Simulation summary

the mean of r2SCAN and BEEF-vdW predicts that O2 on 1 ML Rh/Ir(111) with 3/8 ML coadsorbed oxygen (distant from the pair) has a O2 dissociation barrier of 0.00 eV, a O2 dissociative adsorption energy of -2.36 eV and a work function before O2 arrives of 6.11 eV.
BEEF-vdW (VASP) predicts that O2 on 1/4 ML O/Ru(0001) has a O2 dissociation barrier of 0.00 eV, a O2 dissociative adsorption energy of -3.88 eV and a work function before O2 arrives of 5.42 eV.
BEEF-vdW (Quantum ESPRESSO) gives O2 on 3/4 ML O/Os(0001) a O2 dissociation barrier of 0.67 eV and a O2 dissociative adsorption energy of -2.33 eV.